DFT results

α-cristobalite SiO2(101) surface with 4.9 single silanol groups per nm², band of the O-H stretch of weakly hydrogen-bonded OH bonded to Si (one mode per cell) at the reacting site before the step O-MoCl4* + N2H4 → O-MoCl3(NHNH2)* + HCl (earlier: MoCl5 binds at O-H and loses Cl as HCl), cell area 1.6 nm²
functional: DFT-PBEsol
remark: such values missed their lab check in r2SCAN+rVV10
harmonic wavenumber: 3479 cm-1